First-principles data

Q: What does r²SCAN give for Na₃SbO₄ (space group P2/c) (evaluated at temperature T = 600 K)?
A: The ω at 50% κph accumulation is 64 cm-1 and the ω at 90% κph accumulation is 461 cm-1.

Q: What does r²SCAN give for calcium indium phosphide (CaIn₂P₂) (space group P6₃/mmc)?
A: The vibrational Helmholtz free energy at 50 K is 33 meV/atom, the vibrational Helmholtz free energy at 100 K is 29 meV/atom, the vibrational Helmholtz free energy at 200 K is 11 meV/atom, the vibrational Helmholtz free energy at 298 K is -19 meV/atom, the vibrational Helmholtz free energy at 600 K is -150 meV/atom and the vibrational Helmholtz free energy at 1000 K is -384 meV/atom.